First-principles data

r2SCAN+rVV10 predicts that Nb replacing a host Li atom at the 180° domain wall lying in the (11-20) plane of ferroelectric LiNbO$_3$ (R3c) (the Y wall, charge +4, defect at (0.25, 0.25, 0.25) of the non-polar parent's rhombohedral cell, one defect per 82 Å² of wall) has a minimum Nb bond length at the lowest-energy domain-wall site of 1.89 Å, a net Bader charge of Nb at its preferred position at the wall of 2.85 e, a minimum bond length at Nb in the domain where the defect is lowest in energy of 1.89 Å and a Nb Bader charge in the more stable domain of 2.85 e. r2SCAN+rVV10 gives Nb replacing a host Ta atom at the 180° domain wall lying in the (11-20) plane of ferroelectric LiTaO$_3$ (R3c) (the Y wall, charge 0, defect at (0, 0, 0) of the non-polar parent's rhombohedral cell, one defect per 81 Å² of wall) a minimum Nb bond length at the lowest-energy domain-wall site of 1.89 Å, a net Bader charge of Nb at its preferred position at the wall of 2.90 e, a minimum bond length at Nb in the domain where the defect is lowest in energy of 1.90 Å and a Nb Bader charge in the more stable domain of 2.90 e.